PdNiSi2 (Pmn21), (0 1 0)-oriented surface, 10.7 Å thick film
functional: PET-OMAD-S (machine-learned potential)
surface energy σ: 1.8 J/m2

rutile WO2, (1 0 0)-oriented surface, 15.0 Å thick film
functional: WC
remark: doubtful: it includes the strain energy of another functional's geometry
surface energy σ: 1.6 J/m2

AlB2 (P6/mmm), (11-20) surface, 10.5 Å film
functional: SevenNet-0 (machine-learned potential)
surface energy σ: 1.4 J/m2

FeTaO4 (P21/c), (0 0 1)-oriented surface, 5.1 Å thick film
functional: r2SCAN
remark: not the ground state
surface energy σ: 1.2 J/m2

rock-salt CsCl, (0 0 1)-oriented surface, 7.1 Å thick film
functional: PW91
remark: doubtful: it includes the strain energy of another functional's geometry
surface energy σ: 0.1 J/m2

Ti (Fm-3m), (110) surface, 4.3 Å film
functional: PBE
remark: doubtful: it includes the strain energy of another functional's geometry
surface energy σ: 1.8 J/m2
measured: Ti (phase not stated): mean surface energy 1.7 J/m² (high temperature, printed temperature unit doubtful)

MnFeNi2 (Pmmm), (1 1 0)-oriented surface, 8.0 Å thick film
functional: PBEsol
remark: not the ground state
surface energy σ: 2.5 J/m2

Sc2TaNbO8 (Immm), (0 0 1)-oriented surface, 3.4 Å thick film
functional: RPBE
remark: doubtful: it includes the strain energy of another functional's geometry
surface energy σ: 0.7 J/m2

LiGe (I41/a), (1 1 0)-oriented surface, 7.0 Å thick film
functional: PBE
surface energy σ: 0.5 J/m2

Ca4Sb2Se (P-6m2), (11-20) surface, 9.9 Å film
functional: PBE
remark: doubtful: it includes the strain energy of another functional's geometry
surface energy σ: 0.5 J/m2

TaVC2 (R-3m), (10-10)-oriented surface, 4.4 Å thick film
functional: r2SCAN
surface energy σ: 3.7 J/m2

Lu2O3 (P-3m1), (0001) surface, 11.3 Å film
functional: PBE
remark: doubtful: it includes the strain energy of another functional's geometry
surface energy σ: 0.5 J/m2

La2ScAlO6 (R-3), (11-20)-oriented surface, 11.2 Å thick film
functional: SevenNet-l3i5 (machine-learned potential)
surface energy σ: 1.0 J/m2

YTaO4 (P21), (0 0 1)-oriented surface, 10.8 Å thick film
functional: MACE-MPA-0+D3(BJ) (machine-learned potential)
surface energy σ: 2.1 J/m2

orthorhombic PtSi (Pnma), (0 0 1)-oriented surface, 14.9 Å thick film
functional: RPBE
remark: doubtful: it includes the strain energy of another functional's geometry
surface energy σ: 1.3 J/m2

Sr4CuCoN4 (C2/m), (100) surface, 6.2 Å film
functional: r2SCAN
surface energy σ: 0.7 J/m2

ZnGeAs2 (R3m), (11-20)-oriented surface, 6.0 Å thick film
functional: PBEsol
surface energy σ: 0.6 J/m2

CaBe2Ge2 (P4/nmm), (100) surface, 10.1 Å film
functional: PBEsol+D3(BJ)
remark: doubtful: it includes the strain energy of another functional's geometry
surface energy σ: 1.5 J/m2

C49 TiSi2 (Cmcm), (001) surface, 5.4 Å film
functional: PBEsol
surface energy σ: 2.0 J/m2

Zr2AlN (P63/mmc), (10-10)-oriented surface, 8.5 Å thick film
functional: PET-OMat-S (machine-learned potential)
surface energy σ: 1.9 J/m2

PtCu4 (R-3m), (10-11)-oriented surface, 9.1 Å thick film
functional: MEAM (force field)
surface energy σ: 1.4 J/m2

beta-Ga2O3, (1 0 0)-oriented surface, 17.9 Å thick film
functional: PBE
remark: doubtful: it includes the strain energy of another functional's geometry
surface energy σ: 0.4 J/m2

MnNiAl2 (P4/mmm), (1 1 0)-oriented surface, 4.0 Å thick film
functional: SevenNet-l3i5 (machine-learned potential)
surface energy σ: 1.6 J/m2

SnGeO4 (I41/a), (001) surface, 5.4 Å film
functional: PBEsol
surface energy σ: 0.8 J/m2

InGaO3 (R-3), (0001)-oriented surface, 14.0 Å thick film
functional: PBE+D3
remark: doubtful: it includes the strain energy of another functional's geometry
surface energy σ: 1.4 J/m2

MnP-type NiSi (Pnma), (100) surface, 7.7 Å film
functional: PBE
surface energy σ: 2.1 J/m2

HfSiC2 (R3m), (11-20)-oriented surface, 9.9 Å thick film
functional: PBE
surface energy σ: 1.3 J/m2

ZrTiGe2Si2 (C2), (1 0 0)-oriented surface, 4.4 Å thick film
functional: MACE-MPA-0 (machine-learned potential)
surface energy σ: 1.2 J/m2

CoPtGeSi (P21), (0 0 1)-oriented surface, 16.5 Å thick film
functional: PBEsol
surface energy σ: 1.1 J/m2

TiW3 (Cmmm), (0 1 0)-oriented surface, 6.7 Å thick film
functional: PBEsol
surface energy σ: 3.3 J/m2

CoCuAl (F-43m), (1 1 0)-oriented surface, 3.9 Å thick film
functional: PBE
remark: doubtful: it includes the strain energy of another functional's geometry
surface energy σ: 1.3 J/m2

zinc-blende GaAs (F-43m), (110) surface, 8.0 Å film
functional: SCAN
remark: doubtful: it includes the strain energy of another functional's geometry
surface energy σ: 0.7 J/m2
measured: surface energy 0.73 J/m² (single crystal, (110) face, indentation bend fracture)